* rhombohedral LaNiO3, Sc on the Ni site (Sc_Ni), 12.5% Sc doping: DFT (r2SCAN) density of states within about 0.4 eV of the Fermi level 0.109 states/eV per atom, spin polarisation near the Fermi level 92.70 %, net spin moment of the cell 7 μB, largest spin moment on one atom 1.238 μB
* RhCo8 [I4/mmm], neutral vacancy on the Co sublattice (V_Co) (next to 10 Co and 2 Rh), calculated in a cell of 27 atoms: DFT (PBEsol) density of states within about 0.4 eV of the Fermi level 1.197 states/eV per atom, spin polarisation near the Fermi level -49.57 %, net spin moment of the cell 41.32 μB, largest spin moment on one atom 1.828 μB
* BaSr2Ag6 [P6/mmm]: r2SCAN+D4 density of states within about 0.4 eV of the Fermi level 0.389 states/eV per atom
* Sc10Sb3As3 [P-62m], neutral Sb interstitial, 32-atom cell: r2SCAN+D3(BJ)+SOC density of states within about 0.4 eV of the Fermi level 0.732 states/eV per atom
* A15 V3Ir [Pm-3n]: HSEsol density of states within about 0.4 eV of the Fermi level 0.417 states/eV per atom
* MnAl [Pm-3m]: DFT (LDA) density of states within about 0.4 eV of the Fermi level 0.954 states/eV per atom, spin polarisation near the Fermi level -39.54 %, largest spin moment on one atom 3.005 μB [experiment: MnAl (τ, P4/mmm): ordered moment = 1.94 μB (for Mn)]
* PbCd2Sn2Te5 [Cm]: MS0 density of states within about 0.4 eV of the Fermi level 0.196 states/eV per atom
* Pt8In15Fe [F-43m]: hybrid DFT (HSE06) density of states within about 0.4 eV of the Fermi level 0.384 states/eV per atom, spin polarisation near the Fermi level -11.71 %, largest spin moment on one atom 3.706 μB
* PdNiZn5 [P4/mmm], neutral Ni antisite on the Zn site (Ni_Zn) (14-fold site), calculated in a cell of 28 atoms: r2SCAN+rVV10 density of states within about 0.4 eV of the Fermi level 0.358 states/eV per atom
* cubic CaMn7O12: BEEF-vdW (remark: not the ground state) density of states within about 0.4 eV of the Fermi level 0.239 states/eV per atom, spin polarisation near the Fermi level 39.02 %, largest spin moment on one atom 3.783 μB
* CaPd2Ga3 [P6/mmm]: SG4 density of states within about 0.4 eV of the Fermi level 0.435 states/eV per atom
* Sr2Pt4Ga3As [C222], Ni on the Pt site (Ni_Pt) (site 1 of 3), substitution level 1/12: r2SCAN+rVV10 (remark: doubtful: the cells may differ in a second way, such as a distortion that only some of them made, so their differences needn't come from the stated change) density of states within about 0.4 eV of the Fermi level 0.407 states/eV per atom